Simulation summary

We ran PBEsol on a 4-atom Cu cluster on bare β-Si3N4(0001) (lowest form found, unreacted with the surface) (remark: the same calculation in r2SCAN+rVV10 missed its lab check; the surface is metastable, as it has a lower form) and found that its energy gain per atom on clustering of isolated adatoms (positive if clustering is favorable) is 0.20 eV, its dissociation energy for loss of one atom as an isolated adatom is 0.54 eV, its E_f/atom, referenced to the bulk metal is 0.27 eV, its per-atom atomisation energy of the adsorbed cluster into gas-phase atoms, leaving the clean slab is 3.81 eV and its energy required to break up into separate 2- and 2-atom clusters on the surface is 0.36 eV.
When a 2-atom W cluster on Si(111), with one H on each top Si atom (lowest form found, including any reaction with the surface) is calculated with r2SCAN+rVV10 (remark: this method missed its lab check; it reacts with the surface, and a lower structure may well be missing), the energy gain per atom on clustering of isolated adatoms (positive if clustering is favorable) is 0.09 eV, the E_f/atom, referenced to the bulk metal is 3.56 eV and the per-atom atomisation energy of the adsorbed cluster into gas-phase atoms, leaving the clean slab is 4.79 eV.
When a 3-atom Cu cluster on bare Ti-terminated TiN(111) (most stable configuration found, no reaction with the surface) is calculated with r2SCAN+rVV10 (remark: this method missed its lab check; the program warned about an electronic state; the slab's magnetism may be an artefact), the energy gain per atom on clustering of isolated adatoms (positive if clustering is favorable) is 0.24 eV, the dissociation energy for loss of one atom as an isolated adatom is 0.45 eV, the E_f/atom, referenced to the bulk metal is 0.08 eV and the per-atom atomisation energy of the adsorbed cluster into gas-phase atoms, leaving the clean slab is 4.06 eV.
When a cluster of 5 Al atoms on adsorbate-free Ge(100) in the p(2×2) buckled-dimer reconstruction (most stable configuration found, no reaction with the surface) is calculated with rev-vdW-DF2 (remark: the same calculation in r2SCAN+rVV10 missed its lab check; a much lower form may have been missed; rests on an intact structure that is metastable against reacting with the surface; the flat form isn't level), the energy gain per atom on clustering of isolated adatoms (positive if clustering is favorable) is 0.57 eV, the E_f/atom, referenced to the bulk metal is 0.15 eV, the per-atom atomisation energy of the adsorbed cluster into gas-phase atoms, leaving the clean slab is 3.20 eV and the energy required to break up into separate 3- and 2-atom clusters on the surface is -0.01 eV.
We ran rev-vdW-DF2 on Ru_2/graphene (most stable configuration found, no reaction with the surface) (remark: the same calculation in r2SCAN+rVV10 missed its lab check) and found that its energy gain per atom on clustering of isolated adatoms (positive if clustering is favorable) is 0.89 eV, its dissociation energy for loss of one atom as an isolated adatom is 1.77 eV, its E_f/atom, referenced to the bulk metal is 4.44 eV and its per-atom atomisation energy of the adsorbed cluster into gas-phase atoms, leaving the clean slab is 2.72 eV.
We ran PBEsol on In_6 cluster on monolayer MoS2 (most stable configuration found, no reaction with the surface) (remark: the same calculation in r2SCAN+rVV10 missed its lab check; a larger cell may hold a lower, longer shape) and found that its energy gain per atom on clustering of isolated adatoms (positive if clustering is favorable) is 0.64 eV, its dissociation energy for loss of one atom as an isolated adatom is 1.07 eV, its per-atom atomisation energy of the adsorbed cluster into gas-phase atoms, leaving the clean slab is 1.94 eV, its energy required to break up into separate 4- and 2-atom clusters on the surface is 1.34 eV and its energy required to break up into separate 3- and 3-atom clusters on the surface is 1.93 eV.
We ran rev-vdW-DF2 on Ni_3 cluster on monolayer WS2 (most stable configuration found, no reaction with the surface) (remark: the same calculation in r2SCAN+rVV10 missed its lab check) and found that its energy gain per atom on clustering of isolated adatoms (positive if clustering is favorable) is 0.10 eV, its dissociation energy for loss of one atom as an isolated adatom is 0.22 eV and its E_f/atom, referenced to the bulk metal is 1.60 eV.
We ran PBEsol on Ta_6 supported on hydroxylated α-Al2O3 (0001) with 15.3 bridging OH/nm² (most stable configuration found, no reaction with the surface) (remark: the same calculation in r2SCAN+rVV10 missed its lab check; rests on an intact structure that is metastable against reacting with the surface) and found that its energy gain per atom on clustering of isolated adatoms (positive if clustering is favorable) is 4.33 eV, its dissociation energy for loss of one atom as an isolated adatom is 5.62 eV, its E_f/atom, referenced to the bulk metal is 2.97 eV, its per-atom atomisation energy of the adsorbed cluster into gas-phase atoms, leaving the clean slab is 5.97 eV, its energy required to break up into separate 4- and 2-atom clusters on the surface is 6.78 eV and its energy required to break up into separate 3- and 3-atom clusters on the surface is 7.86 eV.